DFT results

| crystal | space group | case | theory | remark | electron affinity [eV] | lab value |
|---|---|---|---|---|---|---|
| tetragonal Mg5SeS4(112) slab | I4/mmm | top layer MgSe, then MgS, from the bulk band edges | r²SCAN | - | 2.4 | - |
| orthorhombic Na2TiCl4(010) slab | Pbam | top layer Cl, then Na, from the bulk band edges | r2SCAN+U | - | 2.0 | - |
| SrVF5 | P21/c | (001) surface, ending in F over F and F, from the bulk band edges | r2SCAN+U | - | 4.2 | - |
| monoclinic RbVO2(SeO4)·3H2O(001) slab | P2_1 | top layer O, then H, from the bulk band edges | r²SCAN | - | 4.3 | - |
| triclinic KC6O3NH2Cl2(001) slab | P-1 | top layer Cl, then H, from the bulk band edges | r2SCAN+rVV10 | - | 4.1 | - |
| triclinic C7H8CuIN2O(010) slab | P-1 | top layer H (out of CH), then 2 H, C, H, CO, C, CNH2, C, C (out of CH) and CH, from the bulk band edges | r2SCAN+rVV10 | - | 2.2 | - |
| tetragonal Sr2Ca2P2O(001) slab | I4/mmm | top layer Sr, then P, from the bulk band edges | r²SCAN | - | 1.5 | - |
| CsSeCN | Pnma | (100) surface, ending in Se over C (out of CsC), N, Cs (out of CsC) and Se, from the bulk band edges | r2SCAN+rVV10 | - | 2.5 | - |
| CaGeO3 wollastonite(001) slab | - | top layer O, then Ca and GeO, from the bulk band edges | HSE | - | 2.0 | - |
| orthorhombic GeTe(100) slab | Pnma | top layer Ge, then Te, from the bulk band edges | HSE | - | 3.9 | GeTe (R3m): electron affinity 4.2 eV (2e+20 carriers per cm³, from Al-Al2O3-GeTe junction, tunnelling) |
| delafossite CuFeO2(01-12) slab | - | top layer O, then CuFe, from the bulk band edges | r2SCAN+U | - | 4.2 | - |
| cubic Ga4As3P(100) slab | P-43m | top layer a half-occupied layer of Ga, then AsP, from the bulk band edges | r²SCAN | - | 3.6 | - |
| half-Heusler DyPtSb(311) slab | - | top layer a half-occupied layer of Dy, then Pt, from the bulk band edges | r²SCAN | 4f levels left out | 3.1 | - |
| tetragonal CuInSiS4(110) slab | I-4 | top layer S, then Si, from the bulk band edges | HSE | - | 4.0 | - |
| orthorhombic K2PO3F(101) slab | Pnma | top layer F, then F, from the bulk band edges | r²SCAN | - | 0.9 | - |
| rhombohedral SnGe7Te8(11-20) slab | R3m | top layer SnGe3Te4, then Ge4Te4, from the bulk band edges | r2SCAN+rVV10 | - | 4.1 | - |
| monoclinic Sn3WO6(001) slab | C2/c | top layer O, then Sn, from the bulk band edges | r2SCAN+rVV10 | - | 4.0 | - |
| orthorhombic Li2ZnSiO4(010) slab | Pmn2_1 | top layer Li2O2, then ZnSiO, from the bulk band edges | r²SCAN | - | 1.7 | - |
| orthorhombic Cu2ZnGeSe2S2(010) slab | Fmm2 | top layer Cu2Se2, then ZnGeS2, from the bulk band edges | r²SCAN | - | 5.0 | - |
| triclinic C20H28N4NiO14(1-10) slab | P-1 | top layer H, then H2N (out of CH4ON), 2 C (out of C4H), C2H (out of C4H), CH2O (out of CH4ON), HO and N, from the bulk band edges | HSE | - | 1.6 | - |
| tetragonal MgGa2SiAs4(001) slab | I-42m | top layer a half-occupied layer of Ga, then 2 As, from the bulk band edges | r²SCAN | - | 3.9 | - |
| orthorhombic Sr2Si5N8(010) slab | Pmn2_1 | top layer Si, then 2 N, from the bulk band edges | HSE | - | 0.4 | - |
| monoclinic Cu2ZnGeTeS3(010) slab | Cm | top layer Cu, then S, from the bulk band edges | r²SCAN | - | 5.1 | - |
| MgCdTe2 | Pmn21 | (010) surface, ending in MgTe over MgTe, from the bulk band edges | HSE | - | 3.7 | - |
| monoclinic Bi2Te2O7(11-1) slab | C2/m | top layer BiO2, then Te, from the bulk band edges | r²SCAN | - | 2.5 | - |
| cubic Ca2BiO4(111) slab | Fd-3m | top layer 2.5 O (out of 4 O), then 3 Ca, from the bulk band edges | HSE | - | 5.5 | - |
| NaGaH4 | Cmcm | (010) surface, ending in 2 H over NaGa, from the bulk band edges | HSE | - | 1.4 | - |
| cubic BaLu2O4(100) slab | Fd-3m | top layer a half-occupied layer of Ba, then 2 O, from the bulk band edges | r²SCAN | - | 0.9 | - |
| monoclinic ZnNiP4O12(11-1) slab | C2/c | top layer O (out of PO), then P, O, O (out of ZnO), a half-occupied layer of O and 2 O, from the bulk band edges | HSE | - | 4.2 | - |
| orthorhombic NiFeO(PO4) | Pnma | (100) slab, top layer O, then FeO2P, from the bulk band edges | HSE | - | 5.7 | - |
| Rb3V2Br9 | P63/mmc | (10-11) surface, ending in Br over Rb, from the bulk band edges | HSE | - | 4.4 | - |
| SiAsSe3 | R-3 | (10-17) surface, ending in Se over Se (out of SiSe), Si (out of SiSe), Se, As and Se, from the bulk band edges | HSE | - | 3.9 | - |